Relaxed structures from a DFT study of these cases:
- interstitial O in Al3Ni (Pnma)
- interstitial O next to a vacancy of Al in Al3Ni (Pnma)
- interstitial O next to a vacancy of Ni in Al3Ni (Pnma)
- the rearranged defect that replaces one Al with O in Al3Ni (Pnma)

They can include metastable forms and reference structures, such as a clean host or a free molecule. Learned potentials proposed many of the starting structures, and made any amorphous part.

A periodic cell (Al144Ni48O), relaxed in r2SCAN:
193
Lattice="0 -14.6165 0 -13.161 -7.3082 0 0 -7.3082 -14.3095" pbc="T T T"
Ni -4.178 -20.088 -14.051
O -12.391 -14.749 -14.094
Ni -10.599 -27.28 -13.986
Ni -10.737 -20.078 -14.043
Ni -4.137 -12.787 -14.046
Al -6.636 -23.753 -13.908
Al -6.644 -16.431 -13.904
Al -0.053 -16.428 -13.914
Al -0.084 -9.104 -13.845
Al -8.655 -25.928 -13.663
Al -8.751 -21.492 -13.665
Al -2.258 -21.499 -13.65
Al -8.765 -18.677 -13.656
Al -2.171 -18.712 -13.68
Al -2.163 -14.206 -13.667
Al -2.167 -11.371 -13.67
Al -8.736 -14.201 -13.645
Al -12.057 -25.987 -12.595
Al -12.033 -21.505 -12.563
Al -5.459 -21.511 -12.569
Al -12.032 -18.661 -12.553
Al -5.461 -18.674 -12.565
Al -5.448 -14.2 -12.572
Al -5.458 -11.366 -12.581
Al -11.978 -14.151 -12.396
Al -9.922 -23.742 -12.322
Al -9.934 -16.451 -12.287
Al -3.353 -16.451 -12.325
Al -3.361 -9.15 -12.317
Ni -7.437 -20.088 -12.188
Ni -0.87 -20.1 -12.185
Ni -7.42 -12.787 -12.184
Ni -0.849 -12.782 -12.192
Ni -12.306 -23.751 -11.66
Ni -5.724 -23.743 -11.652
Ni -5.721 -16.438 -11.655
Al -9.807 -20.101 -11.511
Al -3.238 -20.08 -11.507
Ni -12.312 -16.475 -11.546
Al -3.227 -12.781 -11.525
Al -9.774 -12.742 -11.525
Al -7.704 -22.329 -11.28
Al -7.696 -17.855 -11.275
Al -1.128 -17.857 -11.288
Al -7.687 -15.029 -11.274
Al -1.122 -15.029 -11.286
Al -1.136 -10.556 -11.271
Al -7.68 -10.539 -11.263
Al -1.136 -7.728 -11.278
Al -11.003 -25.161 -10.187
Al -10.992 -22.339 -10.18
Al -4.419 -17.857 -10.178
Al -4.411 -15.025 -10.185
Al -4.421 -10.552 -10.181
Al -4.412 -7.717 -10.183
Al -10.981 -17.881 -10.144
Al -10.978 -15.071 -10.111
Al -13.097 -20.104 -9.934
Al -6.519 -20.102 -9.939
Al -13.118 -12.786 -9.929
Al -6.513 -12.785 -9.936
Ni -9.018 -23.753 -9.809
Ni -9.002 -16.447 -9.796
Ni -2.438 -16.445 -9.815
Ni -2.442 -9.141 -9.8
Ni -10.722 -20.105 -9.257
Ni -4.15 -20.099 -9.263
Ni -10.733 -12.801 -9.296
Ni -4.144 -12.79 -9.272
Al -6.632 -16.441 -9.134
Al -0.065 -16.447 -9.141
Al -0.069 -9.151 -9.118
Al -6.643 -9.124 -9.134
Al -8.744 -21.516 -8.893
Al -8.734 -18.689 -8.891
Al -2.173 -18.684 -8.903
Al -8.736 -14.2 -8.899
Al -2.168 -14.208 -8.9
Al -8.755 -11.379 -8.904
Al -2.174 -11.379 -8.891
Al -2.174 -6.902 -8.894
Al -12.038 -21.519 -7.795
Al -5.459 -21.511 -7.792
Al -12.036 -18.697 -7.775
Al -5.461 -18.683 -7.797
Al -12.039 -14.199 -7.778
Al -5.456 -14.204 -7.8
Al -12.032 -11.377 -7.802
Al -5.452 -11.373 -7.796
Al -9.932 -23.756 -7.562
Al -3.351 -16.444 -7.562
Al -3.351 -9.139 -7.551
Al -9.927 -16.446 -7.544
Ni -7.436 -20.099 -7.415
Ni -7.433 -12.786 -7.427
Ni -0.856 -12.794 -7.425
Ni -0.856 -5.485 -7.432
Ni -12.307 -23.758 -6.892
Ni -12.306 -16.448 -6.878
Ni -5.723 -16.444 -6.885
Ni -5.723 -9.133 -6.887
Al -9.803 -12.795 -6.759
Al -3.231 -12.788 -6.756
Al -3.229 -5.48 -6.751
Al -9.81 -20.103 -6.75
Al -7.699 -17.861 -6.507
Al -1.131 -17.866 -6.525
Al -7.699 -15.027 -6.513
Al -1.126 -15.031 -6.522
Al -1.125 -10.557 -6.505
Al -7.698 -10.548 -6.522
Al -7.703 -7.717 -6.51
Al -1.126 -7.725 -6.51
Al -10.99 -22.343 -5.418
Al -10.999 -17.859 -5.4
Al -4.416 -17.862 -5.412
Al -10.993 -15.034 -5.407
Al -4.42 -15.027 -5.416
Al -10.99 -10.553 -5.415
Al -4.411 -10.55 -5.412
Al -4.413 -7.723 -5.408
Al -13.101 -20.093 -5.174
Al -6.526 -20.101 -5.164
Al -13.103 -12.798 -5.183
Al -6.517 -12.788 -5.177
Ni -9.01 -9.139 -5.055
Ni -9.016 -16.445 -5.043
Ni -2.441 -16.444 -5.049
Ni -2.434 -9.141 -5.034
Ni -10.733 -20.099 -4.5
Ni -10.721 -12.797 -4.517
Ni -4.148 -12.785 -4.505
Ni -4.147 -5.486 -4.503
Al -0.066 -16.464 -4.421
Al -6.643 -16.444 -4.372
Al -6.642 -9.135 -4.37
Al -0.062 -9.136 -4.365
Al -2.177 -14.185 -4.152
Al -8.763 -21.517 -4.114
Al -8.752 -18.684 -4.128
Al -8.743 -14.205 -4.131
Al -8.737 -11.383 -4.142
Al -2.16 -11.381 -4.112
Al -2.169 -6.9 -4.124
Al -2.166 -4.068 -4.126
Al -12.044 -11.402 -3.055
Al -12.05 -21.522 -3.048
Al -12.038 -18.689 -3.01
Al -5.458 -18.685 -3.029
Al -12.039 -14.2 -3.03
Al -5.462 -14.202 -3.037
Al -5.461 -11.369 -3.028
Al -5.462 -6.896 -3.025
Al -3.382 -16.462 -2.815
Al -9.927 -16.429 -2.79
Al -9.922 -9.195 -2.826
Al -3.352 -9.145 -2.784
Ni -7.441 -20.097 -2.654
Ni -7.435 -12.785 -2.658
Ni -0.849 -12.81 -2.603
Ni -0.859 -5.482 -2.649
Ni -12.29 -9.173 -2.238
Ni -12.304 -16.44 -2.115
Ni -5.731 -16.443 -2.127
Ni -5.733 -9.13 -2.114
Al -9.818 -20.058 -1.97
Al -9.807 -12.778 -1.987
Al -3.238 -12.79 -1.984
Al -3.229 -5.475 -1.987
Al -7.704 -17.845 -1.756
Al -1.199 -15.086 -1.84
Al -7.698 -15.015 -1.742
Al -7.707 -10.551 -1.735
Al -1.114 -10.554 -1.74
Al -7.72 -7.721 -1.737
Al -1.128 -7.722 -1.743
Al -1.095 -3.232 -1.727
Al -10.86 -7.703 -0.766
Al -4.431 -15.029 -0.661
Al -11.032 -10.53 -0.655
Al -10.965 -17.827 -0.64
Al -10.991 -15.013 -0.645
Al -4.423 -10.544 -0.64
Al -4.405 -7.722 -0.646
Al -4.405 -3.234 -0.648
Al -13.049 -20.249 -0.36
Al -13.105 -12.79 -0.393
Al -6.537 -12.777 -0.399
Al -6.509 -5.482 -0.412
Ni -9.003 -16.408 -0.269
Ni -2.43 -9.151 -0.263
Ni -2.423 -1.806 -0.257
Ni -9.021 -9.14 -0.246

A periodic cell (Al143Ni48O), relaxed in r2SCAN:
192
Lattice="0 -14.6165 0 -13.161 -7.3082 0 0 -7.3082 -14.3095" pbc="T T T"
Ni -10.725 -27.407 -14.072
Ni -10.717 -20.089 -14.058
Ni -4.157 -20.101 -14.059
Al -0.072 -16.422 -13.972
Ni -4.151 -12.789 -14.04
Al -6.64 -23.748 -13.903
Al -6.64 -16.449 -13.902
Al -0.069 -9.138 -13.913
Al -8.758 -25.991 -13.658
Al -8.732 -21.502 -13.68
Al -2.191 -21.52 -13.702
Al -8.74 -18.682 -13.669
Al -2.193 -18.685 -13.714
Al -8.75 -14.198 -13.667
Al -2.17 -14.206 -13.662
Al -2.173 -11.378 -13.668
Al -12.043 -26.015 -12.586
Al -12.038 -21.483 -12.597
Al -5.446 -21.51 -12.559
Al -12.034 -18.685 -12.569
Al -5.443 -18.692 -12.562
Al -5.449 -14.207 -12.562
Al -5.455 -11.371 -12.561
Al -12.037 -14.179 -12.546
Al -9.906 -23.705 -12.36
Ni -0.884 -20.096 -12.319
Al -9.928 -16.438 -12.326
Al -3.348 -16.446 -12.337
Al -3.35 -9.128 -12.331
Ni -7.43 -20.097 -12.193
Ni -7.436 -12.789 -12.192
Ni -0.856 -12.793 -12.191
Ni -12.269 -23.723 -11.812
Ni -12.305 -16.441 -11.667
Ni -5.713 -16.449 -11.659
Ni -5.721 -9.135 -11.648
Al -9.805 -20.106 -11.527
Al -3.18 -20.098 -11.508
Al -9.813 -12.823 -11.504
Al -3.221 -12.795 -11.523
Al -7.699 -22.331 -11.277
Al -7.692 -17.866 -11.286
Al -1.107 -17.884 -11.34
Al -1.073 -15.068 -11.274
Al -7.691 -15.041 -11.295
Al -7.711 -10.543 -11.282
Al -1.125 -10.54 -11.293
Al -1.108 -7.68 -11.31
Al -10.873 -25.198 -10.304
Al -11.025 -22.346 -10.21
Al -10.987 -17.862 -10.189
Al -4.401 -17.868 -10.182
Al -10.968 -15.047 -10.171
Al -4.382 -15.049 -10.184
Al -4.389 -10.542 -10.182
Al -4.395 -7.718 -10.172
Al -6.508 -12.782 -9.953
Al -13.102 -20.101 -9.94
Al -6.526 -20.103 -9.937
Ni -9.018 -23.736 -9.795
Ni -8.995 -16.47 -9.81
Ni -2.386 -16.501 -9.801
Ni -2.408 -9.1 -9.807
O -12.351 -25.366 -9.323
Ni -10.736 -20.106 -9.276
Ni -4.158 -20.107 -9.271
Ni -4.13 -12.794 -9.278
Ni -10.555 -12.902 -9.18
Al -0.044 -9.143 -9.153
Al -6.62 -16.45 -9.143
Al -0.052 -16.467 -9.068
Al -6.635 -9.145 -9.14
Al -8.762 -21.51 -8.893
Al -8.75 -18.696 -8.898
Al -2.169 -18.739 -8.876
Al -8.644 -14.27 -8.895
Al -2.151 -14.22 -8.911
Al -2.151 -11.368 -8.903
Al -8.724 -11.348 -8.878
Al -2.092 -6.841 -8.906
Al -12.154 -14.191 -7.902
Al -12.029 -21.541 -7.793
Al -5.463 -21.521 -7.797
Al -12.036 -18.688 -7.797
Al -5.456 -18.682 -7.797
Al -5.464 -14.213 -7.822
Al -5.452 -11.379 -7.807
Al -12.101 -11.493 -7.721
Al -9.929 -16.444 -7.556
Al -3.358 -16.448 -7.558
Al -3.35 -9.118 -7.562
Al -9.937 -23.73 -7.525
Ni -7.436 -20.101 -7.424
Ni -7.435 -12.79 -7.421
Ni -0.849 -12.8 -7.424
Ni -0.929 -5.494 -7.27
Ni -12.305 -16.448 -6.891
Ni -5.721 -16.449 -6.881
Ni -5.72 -9.14 -6.888
Ni -12.315 -23.72 -6.764
Al -9.814 -12.818 -6.774
Al -3.229 -12.798 -6.768
Al -9.809 -20.098 -6.744
Al -3.274 -5.503 -6.731
Al -7.704 -17.861 -6.513
Al -1.133 -17.848 -6.487
Al -7.68 -15.037 -6.491
Al -1.137 -15.03 -6.51
Al -7.689 -10.545 -6.503
Al -1.121 -10.548 -6.518
Al -7.698 -7.72 -6.508
Al -1.122 -7.741 -6.493
Al -10.983 -22.317 -5.371
Al -10.997 -17.855 -5.41
Al -4.419 -17.863 -5.409
Al -11.022 -15.015 -5.446
Al -4.423 -15.028 -5.419
Al -4.416 -10.554 -5.419
Al -10.991 -10.541 -5.398
Al -4.427 -7.726 -5.402
Al -13.094 -20.094 -5.165
Al -6.527 -20.09 -5.169
Al -6.525 -12.787 -5.169
Al -13.106 -12.8 -5.111
Ni -9.026 -16.438 -5.046
Ni -2.444 -16.443 -5.03
Ni -9.01 -9.133 -5.03
Ni -2.442 -9.138 -5.037
Ni -10.723 -20.089 -4.486
Ni -10.728 -12.782 -4.518
Ni -4.15 -12.79 -4.511
Ni -4.164 -5.484 -4.48
Al -6.648 -16.454 -4.367
Al -6.639 -9.141 -4.365
Al -0.064 -9.139 -4.359
Al -0.063 -16.43 -4.342
Al -8.735 -21.507 -4.123
Al -8.745 -18.675 -4.128
Al -8.763 -14.202 -4.137
Al -2.182 -14.2 -4.137
Al -8.748 -11.374 -4.131
Al -2.174 -11.376 -4.143
Al -2.18 -6.889 -4.139
Al -2.182 -4.073 -4.128
Al -12.032 -21.497 -2.996
Al -12.036 -18.68 -3.016
Al -5.463 -18.684 -3.019
Al -12.025 -14.21 -3.023
Al -5.458 -14.203 -3.032
Al -12.03 -11.373 -3.008
Al -5.459 -11.377 -3.032
Al -5.468 -6.899 -3.022
Al -9.935 -16.443 -2.793
Al -3.36 -16.449 -2.787
Al -9.933 -9.13 -2.78
Al -3.36 -9.134 -2.793
Ni -7.439 -12.791 -2.661
Ni -0.86 -12.79 -2.671
Ni -0.855 -5.48 -2.658
Ni -7.436 -5.48 -2.647
Ni -12.308 -16.444 -2.11
Ni -5.727 -16.444 -2.123
Ni -12.307 -9.129 -2.098
Ni -5.728 -9.137 -2.116
Al -9.802 -20.09 -1.99
Al -9.804 -12.785 -1.99
Al -3.232 -12.79 -1.994
Al -3.234 -5.485 -1.98
Al -7.701 -15.027 -1.754
Al -1.135 -15.037 -1.767
Al -1.136 -10.542 -1.776
Al -1.137 -7.713 -1.76
Al -7.703 -17.861 -1.74
Al -7.704 -10.551 -1.744
Al -7.701 -7.718 -1.735
Al -1.129 -3.244 -1.748
Al -10.984 -17.849 -0.632
Al -10.983 -15.031 -0.637
Al -4.428 -15.032 -0.648
Al -4.43 -10.55 -0.646
Al -10.987 -10.543 -0.633
Al -10.991 -7.725 -0.621
Al -4.42 -7.719 -0.64
Al -4.42 -3.243 -0.639
Al -13.112 -20.108 -0.417
Al -13.099 -12.782 -0.415
Al -6.521 -12.787 -0.407
Al -6.525 -5.479 -0.394
Ni -9.002 -16.439 -0.284
Ni -9.01 -9.133 -0.266
Ni -2.445 -9.134 -0.281
Ni -2.441 -1.831 -0.277

A periodic cell (Al143Ni48O), relaxed in r2SCAN:
192
Lattice="0 -14.6165 0 -13.161 -7.3082 0 0 -7.3082 -14.3095" pbc="T T T"
O -12.182 -25.745 -14.112
Ni -10.639 -27.455 -13.976
Ni -10.742 -20.121 -14.047
Ni -4.19 -20.104 -14.049
Ni -4.143 -12.797 -14.048
Al -6.628 -23.766 -13.903
Al -6.636 -16.441 -13.907
Al -0.06 -9.151 -13.899
Al -13.1 -24.138 -13.766
Al -8.769 -21.513 -13.665
Al -2.219 -21.51 -13.67
Al -8.761 -18.686 -13.67
Al -8.713 -14.22 -13.655
Al -2.164 -14.209 -13.664
Al -2.172 -11.375 -13.666
Al -8.687 -25.987 -13.647
Al -2.263 -18.696 -13.61
Al -12.046 -21.507 -12.55
Al -5.476 -21.523 -12.566
Al -12.034 -18.685 -12.559
Al -5.467 -18.682 -12.564
Al -5.444 -14.215 -12.57
Al -5.445 -11.376 -12.568
Al -12.062 -14.158 -12.526
Al -9.977 -23.796 -12.318
Al -9.938 -16.436 -12.325
Al -3.337 -16.44 -12.292
Al -3.369 -9.156 -12.32
Ni -0.948 -20.155 -12.189
Ni -7.452 -20.105 -12.191
Ni -7.406 -12.796 -12.178
Ni -0.856 -12.787 -12.19
Ni -12.308 -16.443 -11.654
Ni -12.309 -23.633 -11.56
Ni -5.726 -16.448 -11.649
Al -9.814 -12.774 -11.555
Ni -5.724 -9.14 -11.645
Al -9.808 -20.083 -11.51
Al -3.27 -20.124 -11.499
Al -3.223 -12.793 -11.514
Al -7.722 -22.355 -11.29
Al -7.71 -17.86 -11.283
Al -0.966 -17.886 -11.301
Al -7.691 -15.027 -11.272
Al -1.145 -15.017 -11.279
Al -7.685 -10.551 -11.263
Al -1.128 -10.55 -11.28
Al -1.145 -7.749 -11.297
Al -11.061 -25.21 -10.301
Al -10.991 -17.85 -10.174
Al -4.411 -17.863 -10.178
Al -10.997 -15.046 -10.171
Al -4.411 -15.033 -10.175
Al -4.421 -10.556 -10.17
Al -4.425 -7.725 -10.171
Al -10.962 -22.318 -10.146
Al -13.1 -12.813 -9.976
Al -13.098 -20.088 -9.93
Al -6.517 -20.1 -9.943
Al -6.518 -12.786 -9.928
Ni -9.013 -23.754 -9.798
Ni -2.423 -16.457 -9.823
Ni -9.011 -16.44 -9.807
Ni -2.445 -9.139 -9.804
Ni -10.721 -20.082 -9.257
Ni -4.148 -20.096 -9.255
Ni -10.736 -12.788 -9.311
Ni -4.143 -12.792 -9.264
Al -6.638 -16.451 -9.138
Al -0.051 -16.415 -9.142
Al -6.643 -9.129 -9.131
Al -0.074 -9.135 -9.134
Al -8.734 -21.508 -8.897
Al -8.739 -18.678 -8.896
Al -2.147 -18.682 -8.927
Al -8.755 -14.192 -8.91
Al -2.168 -14.207 -8.894
Al -8.786 -11.37 -8.91
Al -2.169 -11.374 -8.895
Al -2.168 -6.895 -8.91
Al -12.033 -21.496 -7.777
Al -5.459 -21.511 -7.788
Al -12.038 -18.678 -7.789
Al -5.461 -18.684 -7.793
Al -12.036 -14.194 -7.803
Al -5.454 -14.204 -7.795
Al -12.031 -11.366 -7.823
Al -5.459 -11.375 -7.79
Al -9.946 -23.749 -7.567
Al -3.345 -16.451 -7.566
Al -9.927 -16.438 -7.561
Al -3.352 -9.137 -7.554
Ni -7.436 -20.098 -7.418
Ni -7.441 -12.783 -7.433
Ni -0.855 -12.786 -7.422
Ni -0.85 -5.478 -7.441
Ni -12.308 -23.748 -6.888
Ni -12.305 -16.437 -6.892
Ni -5.72 -16.443 -6.889
Ni -5.724 -9.135 -6.88
Al -9.807 -20.094 -6.754
Al -9.813 -12.783 -6.762
Al -3.229 -12.792 -6.756
Al -3.221 -5.474 -6.76
Al -7.701 -17.859 -6.515
Al -1.119 -17.859 -6.521
Al -7.697 -15.023 -6.527
Al -1.124 -15.026 -6.508
Al -7.716 -10.545 -6.521
Al -1.122 -10.548 -6.516
Al -7.705 -7.722 -6.512
Al -1.129 -7.712 -6.519
Al -11 -22.34 -5.401
Al -10.989 -17.85 -5.418
Al -4.407 -17.857 -5.411
Al -10.991 -15.021 -5.419
Al -4.403 -15.03 -5.415
Al -10.997 -10.551 -5.42
Al -4.414 -10.55 -5.407
Al -4.407 -7.718 -5.408
Al -13.101 -20.113 -5.174
Al -6.521 -20.096 -5.169
Al -13.1 -12.785 -5.185
Al -6.517 -12.776 -5.179
Ni -9.006 -16.436 -5.063
Ni -2.43 -16.442 -5.039
Ni -9.02 -9.13 -5.033
Ni -2.434 -9.139 -5.041
Ni -10.733 -20.1 -4.514
Ni -10.723 -12.782 -4.512
Ni -4.143 -12.793 -4.504
Ni -4.141 -5.481 -4.505
Al -6.637 -16.442 -4.378
Al -0.065 -16.447 -4.365
Al -6.641 -9.138 -4.37
Al -0.057 -9.116 -4.405
Al -8.748 -21.505 -4.136
Al -8.761 -18.676 -4.125
Al -8.73 -14.187 -4.148
Al -2.156 -14.202 -4.109
Al -8.752 -11.367 -4.125
Al -2.167 -11.396 -4.141
Al -2.155 -6.909 -4.102
Al -2.163 -4.069 -4.128
Al -12.051 -18.679 -3.059
Al -12.04 -21.494 -2.994
Al -5.458 -18.684 -3.031
Al -12.044 -14.19 -3.044
Al -5.46 -14.203 -3.035
Al -12.04 -11.38 -3.028
Al -5.455 -11.374 -3.026
Al -5.455 -6.894 -3.026
Al -9.916 -16.354 -2.841
Al -3.349 -16.438 -2.79
Al -9.938 -9.121 -2.775
Al -3.355 -9.124 -2.795
Ni -7.44 -20.095 -2.656
Ni -7.435 -12.781 -2.657
Ni -0.848 -12.776 -2.585
Ni -0.857 -5.485 -2.644
Ni -12.28 -16.428 -2.202
Ni -5.728 -16.448 -2.124
Ni -12.31 -9.136 -2.112
Ni -5.722 -9.131 -2.117
Al -9.818 -20.126 -1.992
Al -9.808 -12.816 -1.985
Al -3.234 -12.791 -1.977
Al -3.225 -5.491 -1.985
Al -7.715 -17.851 -1.751
Al -1.181 -10.51 -1.817
Al -7.697 -15.019 -1.737
Al -1.117 -15.025 -1.731
Al -7.707 -10.543 -1.744
Al -7.7 -7.719 -1.744
Al -1.054 -7.743 -1.665
Al -1.132 -3.242 -1.743
Al -10.804 -17.862 -0.802
Al -4.408 -3.247 -0.652
Al -11.04 -15.077 -0.624
Al -4.435 -15.033 -0.647
Al -10.998 -10.558 -0.643
Al -4.414 -10.545 -0.649
Al -11.011 -7.716 -0.612
Al -4.389 -7.738 -0.64
Al -13.111 -12.769 -0.39
Al -6.546 -12.778 -0.399
Al -6.513 -5.485 -0.408
Al -13.123 -19.949 -0.256
Ni -9.021 -9.132 -0.267
Ni -2.437 -1.818 -0.263
Ni -8.993 -16.434 -0.242
Ni -2.385 -9.168 -0.228

A periodic cell (Al143Ni48O), relaxed in r2SCAN:
192
Lattice="0 -14.6165 0 -13.161 -7.3082 0 0 -7.3082 -14.3095" pbc="T T T"
Ni -10.688 -27.436 -14.07
Ni -4.145 -20.1 -14.055
Ni -10.734 -20.12 -14.048
Ni -4.156 -12.758 -14.038
Al -6.623 -23.747 -13.907
Al -6.645 -16.442 -13.897
Al -0.059 -9.129 -13.911
Al -0.122 -16.626 -13.837
Al -8.716 -26.011 -13.67
Al -8.747 -21.512 -13.673
Al -2.136 -21.494 -13.668
Al -8.75 -18.694 -13.673
Al -8.726 -14.216 -13.667
Al -2.196 -14.17 -13.664
Al -2.171 -11.357 -13.663
Al -2.289 -18.66 -13.505
Al -5.471 -21.522 -12.573
Al -12.032 -18.674 -12.566
Al -5.455 -18.684 -12.569
Al -12.092 -14.099 -12.561
Al -5.464 -11.365 -12.566
Al -12.045 -21.47 -12.534
Al -5.454 -14.195 -12.55
Al -9.982 -23.812 -12.349
Al -9.931 -16.444 -12.332
Al -3.326 -16.406 -12.312
Al -3.367 -9.134 -12.324
Ni -7.438 -20.103 -12.194
Ni -7.427 -12.791 -12.179
Ni -0.862 -12.767 -12.186
Ni -0.985 -20.179 -12.046
Ni -12.315 -23.656 -11.654
Ni -12.296 -16.43 -11.678
Ni -5.723 -16.444 -11.65
Al -9.855 -12.759 -11.598
Ni -5.731 -9.138 -11.647
Al -3.3 -20.17 -11.49
Al -9.799 -20.08 -11.513
Al -3.233 -12.775 -11.512
Al -7.723 -22.35 -11.291
Al -7.704 -17.861 -11.283
Al -0.959 -17.877 -11.263
Al -7.707 -15.025 -11.28
Al -1.142 -15.012 -11.292
Al -7.709 -10.549 -11.283
Al -1.122 -10.538 -11.276
Al -1.124 -7.775 -11.273
Al -11.078 -25.202 -10.306
Al -10.978 -22.332 -10.178
Al -4.4 -17.86 -10.188
Al -10.994 -17.847 -10.18
Al -10.998 -15.032 -10.199
Al -4.405 -15.03 -10.175
Al -4.423 -10.553 -10.17
Al -4.435 -7.735 -10.158
Al -13.099 -20.084 -9.933
Al -6.52 -20.107 -9.941
Al -13.088 -12.823 -9.925
Al -6.524 -12.783 -9.933
Ni -9.023 -23.757 -9.811
Ni -9.012 -16.441 -9.805
Ni -2.418 -16.45 -9.817
Ni -2.446 -9.144 -9.787
Ni -10.724 -20.089 -9.268
Ni -10.732 -12.784 -9.322
Ni -4.148 -12.79 -9.259
Ni -4.155 -20.098 -9.245
Al -6.637 -16.444 -9.144
Al -0.05 -16.405 -9.142
Al -6.655 -9.134 -9.133
Al -0.064 -9.135 -9.123
Al -8.747 -21.513 -8.9
Al -8.745 -18.682 -8.897
Al -2.15 -18.688 -8.927
Al -8.763 -14.195 -8.907
Al -2.165 -14.201 -8.9
Al -8.79 -11.373 -8.916
Al -2.169 -11.377 -8.895
Al -2.165 -6.893 -8.913
Al -12.03 -21.504 -7.792
Al -5.464 -21.51 -7.778
Al -12.035 -18.68 -7.791
Al -5.465 -18.68 -7.795
Al -12.021 -14.203 -7.798
Al -5.463 -14.205 -7.797
Al -12.023 -11.364 -7.823
Al -5.463 -11.376 -7.788
Al -9.947 -23.756 -7.574
Al -3.349 -16.452 -7.567
Al -9.932 -16.445 -7.557
Al -3.354 -9.141 -7.548
Ni -7.44 -20.098 -7.417
Ni -7.447 -12.787 -7.432
Ni -0.854 -12.788 -7.42
Ni -0.844 -5.482 -7.432
Ni -12.305 -23.753 -6.889
Ni -12.302 -16.442 -6.881
Ni -5.726 -16.443 -6.892
Ni -5.727 -9.136 -6.88
Al -9.815 -12.784 -6.753
Al -3.23 -12.79 -6.759
Al -3.219 -5.477 -6.762
Al -9.81 -20.097 -6.75
Al -7.707 -17.857 -6.514
Al -1.115 -17.866 -6.525
Al -7.708 -15.028 -6.519
Al -1.121 -15.038 -6.529
Al -7.721 -10.55 -6.527
Al -1.117 -10.543 -6.52
Al -7.716 -7.728 -6.521
Al -1.121 -7.718 -6.509
Al -10.987 -22.344 -5.414
Al -10.993 -17.861 -5.405
Al -4.407 -17.86 -5.418
Al -10.988 -15.03 -5.408
Al -4.415 -15.035 -5.418
Al -10.993 -10.56 -5.419
Al -4.413 -10.546 -5.405
Al -4.394 -7.726 -5.407
Al -13.09 -20.11 -5.176
Al -6.511 -20.092 -5.175
Al -13.089 -12.793 -5.175
Al -6.524 -12.787 -5.179
Ni -2.431 -16.45 -5.051
Ni -9.011 -16.447 -5.037
Ni -9.016 -9.141 -5.037
Ni -2.42 -9.144 -5.008
Ni -10.72 -20.105 -4.497
Ni -10.721 -12.796 -4.493
Ni -4.149 -12.792 -4.509
Ni -4.131 -5.483 -4.508
Al -0.06 -16.452 -4.374
Al -6.636 -16.446 -4.374
Al -6.642 -9.138 -4.378
Al -0.04 -9.135 -4.363
Al -2.168 -14.22 -4.153
Al -2.168 -11.407 -4.169
Al -8.737 -21.519 -4.134
Al -8.751 -18.685 -4.122
Al -8.741 -14.207 -4.129
Al -8.75 -11.376 -4.128
Al -2.145 -6.896 -4.113
Al -2.159 -4.071 -4.131
Al -12.017 -21.516 -3.015
Al -12.021 -18.693 -3.012
Al -5.443 -18.678 -3.034
Al -12.029 -14.213 -3.013
Al -5.456 -14.203 -3.033
Al -12.035 -11.38 -3.025
Al -5.46 -11.381 -3.029
Al -5.46 -6.892 -3.047
Al -9.922 -16.436 -2.78
Al -3.344 -16.445 -2.796
Al -9.93 -9.127 -2.782
Al -3.364 -9.092 -2.771
Ni -7.419 -20.096 -2.672
Ni -7.435 -12.788 -2.656
Ni -0.84 -12.814 -2.722
Ni -0.85 -5.485 -2.643
Ni -12.281 -16.458 -2.1
Ni -5.717 -16.438 -2.124
Ni -12.307 -9.132 -2.114
Ni -5.727 -9.14 -2.127
Al -9.773 -20.141 -1.985
Al -9.8 -12.805 -1.982
Al -3.215 -12.798 -2.003
Al -3.23 -5.475 -1.984
Al -1.162 -10.515 -1.841
Al -7.69 -17.862 -1.745
Al -7.692 -15.025 -1.745
Al -1.115 -15.004 -1.746
Al -7.701 -10.551 -1.745
Al -7.687 -7.721 -1.736
Al -1.082 -7.729 -1.686
Al -1.123 -3.237 -1.746
Al -4.41 -10.549 -0.655
Al -10.891 -17.882 -0.622
Al -11.012 -15.086 -0.588
Al -4.402 -15.024 -0.647
Al -10.993 -10.556 -0.644
Al -10.98 -7.74 -0.616
Al -4.497 -7.665 -0.643
Al -4.408 -3.228 -0.646
Al -13.004 -20.024 -0.406
Al -13.109 -12.77 -0.39
Al -6.515 -12.785 -0.408
Al -6.515 -5.492 -0.409
Ni -8.977 -16.438 -0.259
Ni -9.008 -9.153 -0.269
Ni -2.552 -9.02 -0.305
Ni -2.426 -1.809 -0.269
O -0.703 -11.085 -0.116
